Simulation summary

Within the study of adsorption in BEEF-vdW (on RPBE's structures), the (11-20) facet of Al4Zn2Cu3Pd3 (P-3m1) (slab: large) is found to have a BEEF-vdW ensemble uncertainty in the H adsorption energy of 0.07 eV, a standard deviation σ_BEEF of the binding energy of adsorbed CO of 0.11 eV and a σ_BEEF-vdW(ΔE_ads(H) − ΔE_ads(CO)) of 0.11 eV.
The (001) facet of Rh2YSr (Pmmn) (slab: large) was studied in the study of adsorption in BEEF-vdW (on RPBE's structures), where its BEEF-vdW ensemble uncertainty in the H adsorption energy equals 0.10 eV, its standard deviation σ_BEEF of the binding energy of adsorbed CH3 equals 0.18 eV and its σ_BEEF-vdW(ΔE_ads(H) − ΔE_ads(CH3)) equals 0.09 eV.
Within the study of adsorption in BEEF-vdW (on RPBE's structures), the (01-18) surface of Zr4CN3 (R-3m) is found to have a BEEF-vdW ensemble uncertainty in the H adsorption energy of 0.22 eV, a BEEF-vdW ensemble uncertainty in the N adsorption energy of 0.13 eV and a spread of the difference between the H* and N* binding energies across the BEEF-vdW ensemble of 0.26 eV.
The (112) facet of AlFeMn2 (Imm2) (slab: large) was studied in the study of adsorption in BEEF-vdW (on RPBE's structures), where its BEEF-vdW ensemble uncertainty in the H adsorption energy equals 0.06 eV, its BEEF-vdW ensemble uncertainty in the N adsorption energy equals 0.30 eV and its spread of the difference between the H* and N* binding energies across the BEEF-vdW ensemble equals 0.26 eV.
The (112) facet of Al2TiSi (P4_2/mmc) was studied in the study of adsorption in BEEF-vdW (on RPBE's structures), where its BEEF-vdW ensemble uncertainty in the H adsorption energy equals 0.07 eV, its BEEF-vdW ensemble uncertainty in the N adsorption energy equals 0.40 eV and its spread of the difference between the H* and N* binding energies across the BEEF-vdW ensemble equals 0.37 eV.
Within the study of adsorption in BEEF-vdW (on RPBE's structures), the (0001) facet of Al2Ti4C3 (P-3m1) (slab: large) is found to have a BEEF-vdW ensemble uncertainty in the H adsorption energy of 0.13 eV, a BEEF-vdW ensemble uncertainty in the N adsorption energy of 0.44 eV and a spread of the difference between the H* and N* binding energies across the BEEF-vdW ensemble of 0.34 eV.
Within the study of adsorption in BEEF-vdW (on RPBE's structures), the (001) surface of Ti3In2Pb (Pmma) (slab: large) is found to have a BEEF-vdW ensemble uncertainty in the H adsorption energy of 0.15 eV, a BEEF-vdW ensemble uncertainty in the N adsorption energy of 0.35 eV and a spread of the difference between the H* and N* binding energies across the BEEF-vdW ensemble of 0.21 eV.
The (10-1) facet of MoTaS3 (P2_1/m) (slab: large) was studied in the study of adsorption in BEEF-vdW (on RPBE's structures), where its BEEF-vdW ensemble uncertainty in the H adsorption energy equals 0.10 eV, its BEEF-vdW ensemble uncertainty in the N adsorption energy equals 0.20 eV and its spread of the difference between the H* and N* binding energies across the BEEF-vdW ensemble equals 0.13 eV.